Simulation summary

crystal; space group; functional; result
Pt2Pd4La; I4/mmm; r²SCAN; resistivity–mean free path product along the worst axis 13.5 ×10⁻¹⁶ Ω m²
AcSr2KS4; P2/m; r2SCAN+rVV10; volume 28.4 A^3/atom
Cu4O9As2; P-1; r²SCAN; "elastic modulus c45 1.9 GPa; elastic modulus c46 -1.5 GPa; elastic modulus c56 -4.1 GPa"
V2PdAgS4; P-3m1; r²SCAN; "Ag 4d PDOS per atom integrated over occupied states 9.8; occupied Ag 4d band center relative to the Fermi level -4.85 eV; Pd 4d PDOS per atom integrated over occupied states 9.1; occupied Pd 4d band center relative to the Fermi level -2.23 eV; V 3d PDOS per atom integrated over occupied states 3.9; occupied V 3d band center relative to the Fermi level -2.37 eV"